DFT results

According to r2SCAN meta-GGA, the (010) surface plane of Cu2MgO3 (#59) (film thickness 9.3 Å) (remark: doubtful: it includes the strain energy of another functional's geometry) has an E_surf of 1.5 J/m2.
According to HSE12s+SOC, the (010) surface plane of Ca3CuPd (#11) (film thickness 6.3 Å) (remark: doubtful: it includes the strain energy of another functional's geometry) has an E_surf of 0.6 J/m2.
According to HSE06 hybrid DFT, the (001) surface of InAlSe2 (C2/c) (17.2 Å film) has an E_surf of 0.4 J/m2.
At the MACE-MPA-0 (machine-learned potential) level, the (110) surface plane of Cu5Pd4 (#139) (film thickness 17.0 Å) shows an E_surf of 1.4 J/m2.
According to PET-OMat-S (machine-learned potential), the (110) surface of Ti3Ru (Fm-3m) (6.6 Å film) has an E_surf of 1.7 J/m2.
According to HSE06 hybrid DFT, the (100) surface plane of CuNb2Si2 (#71) (film thickness 7.3 Å) (remark: doubtful: it includes the strain energy of another functional's geometry) has an E_surf of 2.5 J/m2.
At the optPBE-vdW level, the (101) surface plane of Sc3Y4 (#139) (film thickness 6.8 Å) (remark: doubtful: it includes the strain energy of another functional's geometry) shows an E_surf of 1.2 J/m2.
At the HSE12s level, the (11-20) surface plane of CuGaLaPd (#160) (film thickness 8.7 Å) (remark: doubtful: it includes the strain energy of another functional's geometry) shows an E_surf of 1.1 J/m2.
At the SevenNet-0 (machine-learned potential) level, the (111) surface plane of BCo6Sn2 (#225) (film thickness 12.9 Å) shows an E_surf of 1.4 J/m2.
According to GGA-PBEsol, the (100) surface plane of AlO6TaZr (#102) (film thickness 7.0 Å) has an E_surf of 1.3 J/m2.
According to r²SCAN+rVV10, the (010) surface plane of B2CoNb (#62) (film thickness 6.3 Å) has an E_surf of 3.7 J/m2.
At the HISS level, the (10-10) surface plane of Al2CIn (#194) (film thickness 10.8 Å) (remark: doubtful: it includes the strain energy of another functional's geometry) shows an E_surf of 1.5 J/m2.
At the MACE-MPA-0 (machine-learned potential) level, the (100) surface plane of Ga4Sr3 (#71) (film thickness 8.6 Å) shows an E_surf of 0.7 J/m2.
According to GGA-PBEsol, the (100) surface of La2Mn2O3Se2 (I4/mmm) (4.0 Å film) (remark: not the ground state) has an E_surf of 0.7 J/m2.
At the rev-vdW-DF2 level, the (010) surface plane of IrP2 (#14) (film thickness 8.7 Å) (remark: doubtful: it includes the strain energy of another functional's geometry) shows an E_surf of 2.1 J/m2.
According to AM05, the (010) surface of LaCoC2 (Cc) (13.5 Å film) (remark: doubtful: it includes the strain energy of another functional's geometry) has an E_surf of 1.5 J/m2.
At the DFT-LDA level, the (100) surface plane of Ag3Zr4 (#139) (film thickness 5.0 Å) (remark: doubtful: it includes the strain energy of another functional's geometry) shows an E_surf of 2.1 J/m2.
According to r²SCAN+SOC, the (110) surface of PdAuSn (I4mm) (12.5 Å film) (remark: doubtful: it includes the strain energy of another functional's geometry) has an E_surf of 0.5 J/m2.
At the r2SCAN meta-GGA level, the (100) surface plane of Ga3N2P (#5) (film thickness 15.2 Å) shows an E_surf of 1.0 J/m2.
At the GGA-PBEsol level, the (100) surface plane of ordered W0.25Mo0.75C (#31) (film thickness 5.8 Å) shows an E_surf of 3.8 J/m2.
At the r2SCAN meta-GGA level, the (111) surface plane of Ga6La2Ni (#225) (film thickness 5.1 Å) shows an E_surf of 1.1 J/m2.
According to r2SCAN meta-GGA, the (10-11) surface plane of Ir2Sn2Zn (#164) (film thickness 12.4 Å) has an E_surf of 1.1 J/m2.
At the BEEF-vdW level, the (010) surface plane of F4HgNa2 (#12) (film thickness 8.5 Å) (remark: doubtful: it includes the strain energy of another functional's geometry) shows an E_surf of 0.5 J/m2.
At the HSE06 hybrid DFT level, the (10-10) surface plane of Mn2Rh3Sb (#164) (film thickness 11.3 Å) (remark: doubtful: it includes the strain energy of another functional's geometry) shows an E_surf of 1.8 J/m2.
At the MACE-MPA-0 (machine-learned potential) level, the (10-10) surface of Zr2Ta3Ir (P63/mmc) (9.5 Å film) shows an E_surf of 1.9 J/m2.
According to WC, the (101) surface plane of PdRu4Si5 (#123) (film thickness 11.4 Å) (remark: doubtful: it includes the strain energy of another functional's geometry) has an E_surf of 2.6 J/m2.
According to MACE-MPA-0 (machine-learned potential), the (10-10) surface of Ti2RuAl3 (P63/mmc) (4.4 Å film) has an E_surf of 1.6 J/m2.
According to r²SCAN+SOC, the (010) surface of KSnH (P21/m) (13.7 Å film) (remark: doubtful: it includes the strain energy of another functional's geometry) has an E_surf of 0.5 J/m2.
At the r2SCAN meta-GGA level, the (110) surface plane of AlIn2Zr3 (#123) (film thickness 6.5 Å) shows an E_surf of 1.4 J/m2.
At the DFT-LDA level, the (110) surface plane of AgMg2Ni (#225) (film thickness 6.7 Å) (remark: doubtful: it includes the strain energy of another functional's geometry) shows an E_surf of 1.2 J/m2.
According to r2SCAN meta-GGA, the (010) surface plane of BiLa3NP (#11) (film thickness 8.6 Å) has an E_surf of 0.9 J/m2.
According to GAM, the (110) surface plane of CsCl-type GaRh (film thickness 6.4 Å) (remark: doubtful: it includes the strain energy of another functional's geometry) has an E_surf of 1.5 J/m2.